Computed values

Crystal  Symmetry  Method  Energy of formation [eV/atom]  experiment
calcite CaCO3  R-3c  r²SCAN  -2.43  formation enthalpy -1206.9 kJ/mol, or -2.5017 eV/atom (calcite)